one Br atom on free-standing graphene with a four-atom hole (one C and its three neighbours) by rev-vdW-DF2 on r²SCAN+rVV10 geometries (remark: r2SCAN+rVV10 missed the one such barrier measured; bonds of the sheet break open; partly strain, at r2SCAN+rVV10's lattice constant) => activation barrier for migration from the landing site through the 2D layer 1.23 eV, transition-state energy ETS for penetration (isolated-atom reference) -0.15 eV, permeation transition-state energy relative to ½ Br₂ 1.08 eV, penetration TS energy referenced to an adatom on the defect-free sheet 0.71 eV
lone calcium adatom on suspended monolayer 1H-WS₂ with one W vacancy and its entire first S coordination shell of six atoms also vacant by RPBE on r²SCAN+rVV10 geometries (remark: not checked against measurements; the empty opening is metastable; leaving the opening costs more) => ΔE‡ for passage through the sheet, relative to the landing site 0.72 eV
single Ta adatom on free-standing monolayer h-BN with one B monovacancy under 2% biaxial tensile strain by HSE06+rVV10 on r²SCAN+rVV10 geometries (remark: not checked against measurements; assumes that the spin changes freely; leaving the opening costs more) => ΔE‡ for passage through the sheet, relative to the landing site 0.64 eV
one scandium atom on an unsupported 1T-PtS₂ monolayer with two sulfur vacancies, one on each side, at the closest possible distance by HSE06+rVV10 on r²SCAN+rVV10 geometries (remark: not checked against measurements; the empty opening is metastable; a trap on the path costs more to leave; leaving the opening costs more) => ΔE‡ for passage through the sheet, relative to the landing site 0.34 eV
one Ta adatom on 2% biaxially tensile-strained free-standing monolayer 1H-MoS₂ with two S vacancies, one on each face, as near as they can be by r²SCAN+rVV10 (remark: not checked against measurements; leaving the opening costs more) => ΔE‡ for passage through the sheet, relative to the landing site 2.60 eV
one B atom on free-standing monolayer h-BN with a four-atom hole (one N and its three neighbours) by r²SCAN+rVV10 (remark: r2SCAN+rVV10 missed the one such barrier measured; the atom falls into the opening, which then holds it; leaving the opening costs more; changing places with one of the sheet's atoms may be far easier) => activation barrier for migration from the landing site through the 2D layer 0.00 eV
single F atom on free-standing monolayer 1H-WSe₂ with two Se vacancies, one per face, as close together as possible by HSE06-D3(BJ) on r²SCAN+rVV10 geometries (remark: r2SCAN+rVV10 missed the one such barrier measured; bonds of the sheet break open; only between two bound sites, not for getting free; leaving the opening costs more; partly strain, at r2SCAN+rVV10's lattice constant) => activation barrier for migration from the landing site through the 2D layer 2.05 eV
isolated Sc atom on defective free-standing ML 1H-MoTe₂ (one V_Te, upper Te sublayer) by rev-vdW-DF2 on r²SCAN+rVV10 geometries (remark: not checked against measurements) => ΔE‡ for downward passage through the sheet, relative to the landing site on the upper face 3.33 eV, through-layer migration barrier for an atom landing on the lower face, relative to its landing site 0.12 eV
one Mg atom on free-standing monolayer 1H-MoTe2 with one Mo vacancy by RPBE on r²SCAN+rVV10 geometries (remark: not checked against measurements; leaving the opening costs more) => ΔE‡ for passage through the sheet, relative to the landing site 0.00 eV
one V atom on free-standing monolayer 1T-PtS2 with one S vacancy in the upper face by RPBE on r²SCAN+rVV10 geometries (remark: not checked against measurements; a trap on the path costs more to leave; from below, a trap on the path costs more to leave) => ΔE‡ for downward passage through the sheet, relative to the landing site on the upper face 1.35 eV, through-layer migration barrier for an atom landing on the lower face, relative to its landing site 1.14 eV
one Zr atom on free-standing monolayer 1H-MoSe2 with one Se vacancy in the upper face by r²SCAN+rVV10 (remark: not checked against measurements; from below, a trap on the path costs more to leave; the highest hop lies on one face, not in the crossing; assumes that the spin changes freely) => ΔE‡ for downward passage through the sheet, relative to the landing site on the upper face 4.31 eV, through-layer migration barrier for an atom landing on the lower face, relative to its landing site 0.63 eV
single In atom on suspended pristine graphene, 2% biaxial tension applied by RPBE on r²SCAN+rVV10 geometries (remark: not checked against measurements) => ΔE‡ for passage through the sheet, relative to the landing site 11.28 eV